Simulation summary

formula, space group, case, theory, remark, result
Mg3RhAg2, No. 123, -, WC, -, DOS near E_F (about ±0.2 eV) 0.297 states/eV per atom
CuPtSb(110) slab, No. 216, 8.6 Å film, HSE06, -, DOS near E_F (about ±0.2 eV) 0.400 states/eV per atom
SrSe2, C2/c, -, r²SCAN, -, a-axis lattice constant 9.611 angstrom; b-axis length 4.756 angstrom; unit cell dimension c 8.849 angstrom
Sr2Au5Al5, No. 47, "In_Al center (next to 3 Al and 5 Au), 1 in 10", HSE06, -, substitutional energy 0.35 eV
Sr3MnN3, P63/m, "P substituting for N, 1 in 12", WC, doubtful: it includes the strain energy of another functional's geometry, substitutional energy 1.46 eV
BaSrGe3, No. 63, -, r²SCAN, -, V/N 28.6 A^3/atom
LaInOSe2, No. 39, "Lu_La center, 1 in 8", MS0, doubtful: it includes the strain energy of another functional's geometry, substitutional energy 0.89 eV
Ge5Si2C, No. 8, "Ge_Si⁰ center (site 2 of 2), 32-atom cell", PBEsol, -, DOS near E_F (about ±0.4 eV) 0.084 states/eV per atom
Al2GeO5, Cmcm, -, MACE-MPA-0 (machine-learned potential), -, minimum optical phonon frequency ω_min at the Γ point (imaginary modes negative) 149.6 cm⁻¹
Mg2AgInS4, No. 8, -, PET-OMat-S (machine-learned potential), -, minimum optical phonon frequency ω_min at the Γ point (imaginary modes negative) 33.18 cm⁻¹
ordered In0.25Ga0.75P0.25Sb0.75, No. 1, -, PBEsol, doubtful: it relaxed to a cell whose proportions differ from the given one's by over 8%, minimum optical phonon frequency ω_min at the Γ point (imaginary modes negative) 35.78 cm⁻¹
La3Y2Sn3, No. 193, "V_La⁰ center, 32-atom cell", HISS, -, DOS near E_F (about ±0.4 eV) 0.645 states/eV per atom
Ca4RhAg3, No. 166, "Ca_i⁰ center, 32-atom cell", PBEsol, -, DOS near E_F (about ±0.4 eV) 0.519 states/eV per atom
zinc oxide(001) slab, No. 61, 8.4 Å film, r²SCAN, -, surface energy per unit area 1.25 J/m2
ordered In0.5Al0.5As0.5Sb0.5, No. 31, "As_Al⁰ center, 32-atom cell", r2SCAN+D4, -, theoretical largest gap near E_F 0.269 eV; theoretical occupied-unoccupied gap 0.269 eV
Ba2UCu2S5, No. 12, "V_Cu⁰ center, 30-atom cell", HSE06, doubtful, theoretical largest gap near E_F 0.510 eV